A surface O atom (bonded to 4 La; 0.9 Å below the adsorbate-free surface's top heavy atom) beside reacted HCl (split into Cl (on La) and H (on O)) on clean hexagonal La2O3(0001) (surface concentration Γ = 0.83 nm⁻²) was studied in r²SCAN ΔSCF on r²SCAN+rVV10 geometries (remark: its lab check passed, but had no case like this; the substrate's O line converged slowly; other products may be lower), where its initial-state part of the O 1s shift (relative to the substrate's own line) equals -0.27 eV.